First-principles data

CsPd2F6 in Fd-3m / DFT-r2SCAN / volume 17.4 Å³/atom
NaTlGa2Te4 in I422 / r2SCAN+rVV10 / volume 29.4 Å³/atom
La2TiRh4As3 in P-4m2 / DFT-r2SCAN / volume 18.5 Å³/atom
LaTc2C2 in Fddd / DFT-r2SCAN / volume 14.4 Å³/atom
Sr3Mn2VO9 in P2/c / r2SCAN+U / volume 11.4 Å³/atom
Y2Ir3Al in R-3m / DFT-r2SCAN / volume 17.8 Å³/atom
Mo6GaAl in Pm-3 / DFT-r2SCAN / volume 15.1 Å³/atom
Hf3AgN in Cmcm / DFT-r2SCAN / volume 16.9 Å³/atom